We ran PBEsol ΔSCF on HSE06 geometries on an In atom (bonded to 5 O at 2.04 to 2.34 Å; 2.9 Å from the defect's centre; 3.6 Å into the amorphous InGa3Zn2O8 from the interface) at C on O's site with added H (charge +7; 2.9 Å into the amorphous InGa3Zn2O8 from the interface) in a stack of a-HfO<sub>2</sub>/a-InGa<sub>3</sub>Zn<sub>2</sub>O<sub>8</sub> stack (remark: atoms' shifts narrowly missed their lab check; one small model of the interface; includes a wider rearrangement of the stack; an unsure alignment; atoms move off their sites) and found that its ΔBE (In 3d, same atom, with defect minus without) is 0.75 eV, its In 3d initial-state shift referenced to the same atom without the defect is 0.71 eV and its In 3d chemical shift due to final-state effects, relative to the same atom in the defect-free system is 0.04 eV.